Formula & Symmetry & System & Functional & Remark & Result & experimental value \\
\hline
BaCrS$_{3}$(10$\bar{1}$0) surface & P6$_{3}$/mmc & 11.4 Å thick & r²SCAN & - & work function Φ 4.31 eV & - \\
InGa4PAs4 & Imm2 & - & GGA-PBEsol & - & cell volume per atom 23.2 Å³/atom & - \\
ScPbIO$_{6}$ & P312 & - & MACE-MPA-0 (machine-learned potential) & - & minimum optical phonon frequency ω$_{min}$ at the Γ point (imaginary modes negative) 66.65 cm-1 & - \\
silver monofluoride (AgF) & P6$_{3}$/mmc & (10$\bar{1}$0) facet, 7.9 Å thick & GGA-PBEsol & - & DOS near E$_{F}$ (about ±0.2 eV) 0.194 states/eV per atom & - \\
Sr4Sb2O & I4mm & - & GGA-PBEsol & without LO-TO splitting & highest optical phonon frequency at Γ 299 cm-1 & - \\
K$_{2}$NaFeO$_{3}$ & Cmme & S replacing O (next to 1 Fe), 1 of 12 replaced & GGA-PBEsol & - & theoretical max. energy gap near E$_{F}$ 1.409 eV; theoretical highest occupied to lowest unoccupied eigenvalue gap 1.409 eV & - \\
TiAl7 & Fm-3m & neutral O interstitial, 32-atom cell & DFT-LDA & - & DOS near E$_{F}$ (about ±0.4 eV) 0.551 states/eV per atom & - \\
Zr3S5Te & R3 & - & PET-OMat-S+D3(BJ) (machine-learned potential) & - & cell volume per atom 23.4 Å³/atom & - \\
PbGeTeO$_{6}$(11$\bar{2}$0) surface & P312 & 10.2 Å thick & r²SCAN & - & theoretical direct band gap 2.933 eV & - \\
Nb$_{3}$TaC$_{3}$ & Cmcm & - & HSE & - & DOS near E$_{F}$ (about ±0.4 eV) 0.360 states/eV per atom & - \\
ordered W$_{0.375}$Mo$_{0.625}$ & Pmm2 & Cr replacing Mo (site 4 of 5), with 20% chromium & r2SCAN+SOC & - & DOS near E$_{F}$ (about ±0.4 eV) 0.539 states/eV per atom & - \\
CoGaSn & Ima2 & - & BEEF-vdW & doubtful: the cell and its end members may not have kept one structure & enthalpy of mixing ΔH$_{mix}$ from the I4/mcm end members CoSn$_{2}$ and CoGa$_{2}$ 53.27 meV per atom & - \\
MgMnPd$_{6}$(100) surface & I4mm & 3.9 Å thick & HSE & - & theoretical bandgap 0.00 eV & - \\
ordered In$_{0.5}$Al$_{0.5}$As$_{0.25}$Sb$_{0.75}$(11$\bar{2}$0) surface & P3m1 & 8.8 Å thick & HSE & - & theoretical bandgap 1.69 eV & - \\
In$_{5}$BN$_{3}$P$_{3}$ & P3m1 & - & SCAN & - & DOS near E$_{F}$ (about ±0.4 eV) 0.075 states/eV per atom & - \\
LaZrAs & P4/nmm & - & GGA-PBEsol & - & DOS near E$_{F}$ (about ±0.4 eV) 0.875 states/eV per atom & - \\
lithium tetraiodogallate (LiGaI$_{4}$) & I$\bar{4}$ & - & r²SCAN & - & lattice constant a 6.579 Å; c-axis length 11.43 Å & - \\
Mg$_{2}$RuPt$_{9}$ & P4/mmm & neutral B interstitial, 24-site supercell & r²SCAN & - & maximum displacement of a host atom from its unrelaxed position 0.174 Å & - \\
Hf$_{2}$GeSb & P6$_{3}$/mmc & neutral Ge-on-Hf antisite, 32-site supercell & r2SCAN+SOC & - & DOS near E$_{F}$ (about ±0.4 eV) 0.419 states/eV per atom & - \\
AuNiSb & F$\bar{4}$3m & Hg replacing Au, 1 of 8 replaced & rev-vdW-DF2 & - & DOS near E$_{F}$ (about ±0.4 eV) 0.548 states/eV per atom & - \\
Pd$_{3}$In & Pm$\bar{3}$m & Be replacing In, 1 of 8 replaced & PET-OMAD-S (machine-learned potential) & - & substitution energy E$_{sub}$ 1.38 eV & - \\
Ti$_{5}$Ga$_{3}$(101) surface & I4/mcm & 6.6 Å thick & r²SCAN & - & DOS near E$_{F}$ (about ±0.2 eV) 0.740 states/eV per atom; degree of spin polarisation around E$_{F}$ -1.47 %; largest on-site spin moment 1.300 μ_B & - \\
Mg$_{2}$Sc$_{6}$O(111) surface & Fm$\bar{3}$m & 5.2 Å thick & r²SCAN & - & average nearest-neighbour interatomic distance 2.413 Å; distance between the top and bottom atomic planes of the slab 2.617 Å; shortest nearest-neighbor distance 2.201 Å & - \\
21R-SiC & R3m & - & HSE & - & theoretical max. energy gap near E$_{F}$ 2.736 eV; theoretical highest occupied to lowest unoccupied eigenvalue gap 2.736 eV & band gap 2.86 eV (21R, exciton energy gap, at 4.2 or 6 K) \\
ordered InTe$_{0.5}$Se$_{0.5}$(11$\bar{2}$0) surface & R$\bar{3}$m & 6.4 Å thick & DFT-LDA & - & work function Φ 4.72 eV & - \\
In3Te2 & R-3m & (11-20) surface, 8.6 Å film & GGA-PBEsol & - & work function Φ 4.29 eV & - \\
PtCu$_{2}$ & - & (001)-oriented slab, approximately 11 Å thick, with Fe on the outermost Cu sites & r²SCAN & - & DOS near E$_{F}$ (about ±0.2 eV) 0.541 states/eV per atom; degree of spin polarisation around E$_{F}$ -42.32 %; largest on-site spin moment 3.552 μ_B & - \\
Ti$_{5}$Se$_{4}$ & I4/m & Sn replacing Ti (7-fold site), 1 of 15 replaced & OFR2 & - & DOS near E$_{F}$ (about ±0.4 eV) 0.695 states/eV per atom & - \\
ordered In$_{0.875}$Al$_{0.125}$P$_{0.75}$As$_{0.25}$ & R3m & neutral missing P atom (site 6 of 6), 48-site supercell & GGA-PBEsol & doubtful & net spin magnetisation per cell 0.210 μ_B; largest on-site spin moment 0.015 μ_B & - \\
CaScB$_{4}$ & P6/mmm & Zr replacing Sc, 1 of 4 replaced & r²SCAN & - & lattice constant a 3.196 Å; c-axis length 7.540 Å; ⟨d⟩ from the doped site to its 12 NNs 2.524 Å; volume change per atom 0.305 % & - \\
Cs$_{2}$MoF$_{5}$ & P4/mmm & neutral interstitial Cs, 32-atom supercell, referenced to the pure elements & r²SCAN & - & formation enthalpy 0.68 eV & - \\
Ca$_{4}$IrO$_{6}$ & R$\bar{3}$c & Mo replacing Ir, 1 of 4 replaced & DFT-LDA & - & net spin magnetisation per cell 0.998 μ_B; largest on-site spin moment 0.324 μ_B & - \\